Simulation summary

boron arsenide (BAs) [F4̄3m, no. 216] (relaxed (111)[112̄] shear, constant hydrostatic P = 8 GPa, stress and strain measured from the pressurized state) was studied in DFT-r2SCAN, where its length of the most stretched B–As bond at 0% shear strain equals 2.037 angstrom, its length of the most stretched B–As bond at 1.4% shear strain equals 2.041 angstrom, its length of the most stretched B–As bond at 3.5% shear strain equals 2.047 angstrom, its length of the most stretched B–As bond at 7% shear strain equals 2.057 angstrom, its length of the most stretched B–As bond at 10.5% shear strain equals 2.067 angstrom and its length of the most stretched B–As bond at 14% shear strain equals 2.076 angstrom.